First-principles data

formula & space group & case & theory & remark & result \\
\hline
amorphous InGaZnO4 of low density (4.75 g/cm³) & - & H atom (neighbours In at 1.86 Å (which has 4 O), In at 2.02 Å (5 O); nearest O at 2.77 and 2.82 Å) at an O vacancy holding one H (charge 0; as H on metal; the missing O was bonded to 2 In and 1 Ga; nearest metals Ga at 1.8 Å, In at 2.2 Å, In at 2.4 Å, Ga at 3.3 Å and Zn at 3.3 Å) & HSE06 on r2SCAN geometries & a learned potential made the glass; it may ionize in a larger cell; this form is never the stable one in HSE06 & local s spin magnetization inside the PAW sphere 0.012 electrons \\
CH$_{3}$N(CH)CH$_{2}$CN(CH)CH$_{3}$* dissociation into CH$_{3}$N(CH)CCH$_{2}$* and CH$_{3}$NCH* on the Al/Co-terminated CoAl(110) surface & - & - & rev-vdW-DF2 & - & stretched C-N bond length in the TS geometry (bond breaking) 1.90 Å; TS imaginary mode frequency with a frozen slab (absolute value) 352 cm-1; q$_{Bader}$(ads) at the TS -1.37 e; zero-point energy correction to the forward activation energy -0.05 eV \\
gaseous SH & - & name: sulfanyl radical & B2GP-PLYP-D3(BJ)//ωB97X-D3(BJ) & - & adiabatic electron affinity (EA_a) 2.18 eV \\
cubic Y2O3 & Ia-3 & vacancy of O next to a vacancy of O, in its lowest form at each charge & HSE06 & the supercell may bias an open shell's anisotropy; not checked against measurements & change in charged-state formation energy at E$_{F}$ = VBM, q = -1, hydrostatic ΔV/V = -1.5% 55 meV; change in charged-state formation energy at E$_{F}$ = VBM, q = -1, hydrostatic ΔV/V = +1.5% -65 meV; change in defect formation energy at -2% biaxial strain in the (001) plane, most favorable orientation, charge state -1, Fermi level at the VBM 11 meV; change in defect formation energy at +2% biaxial strain in the (001) plane, most favorable orientation, charge state -1, Fermi level at the VBM -204 meV; change in defect formation energy at -1% strain under uniaxial stress along [110] for charge state -1, most favorable orientation, Fermi level at the VBM -6 meV; change in defect formation energy at +1% strain under uniaxial stress along [110] for charge state -1, most favorable orientation, Fermi level at the VBM -36 meV \\